Within B3LYP-D4/C-PCM, the second intermediate in the aqueous cleavage of the Si-O bond of SiF3-OSO2OH (a cluster model of SiO2 in sulfuric acid) by OH⁻ (3 further explicit waters, etchant at 1 mol/L, associative path; at this point: adduct) is found to have a Si–O(leaving group) distance of 1.775 Å.

the intermediate in the aqueous cleavage of the Si-O bond of Si(OH)3-OH by OH⁻ (3 further explicit waters, etchant at 1 mol/L, associative path; at this point: adduct) was studied in B3LYP-D4/C-PCM, where its Si–O(leaving group) distance equals 1.765 Å.